PBE0 predicts that Mg2(BO3)F (Pnma) has an E_f of -2.98 eV atom⁻¹.
r²SCAN+U predicts that KMnF4 (C2/c) has an E_f of -2.95 eV atom⁻¹.
r²SCAN+rVV10 gives CaAgI3 (C2/m) an E_f of -1.19 eV atom⁻¹.
DFT (PBE) predicts that skutterudite PrRu4P12 has an E_f of -0.68 eV atom⁻¹.
DFT (r2SCAN) gives Cu9O10 (P2/m) an E_f of -0.71 eV atom⁻¹.
r²SCAN+rVV10 predicts that Cs2AsCl5 (Cmcm) has an E_f of -1.67 eV atom⁻¹.
DFT (r2SCAN) gives Na4NiO4 (P-1) an E_f of -1.34 eV atom⁻¹.
hybrid DFT (HSE06) gives TlLuF4 (Pnma) an E_f of -3.39 eV atom⁻¹.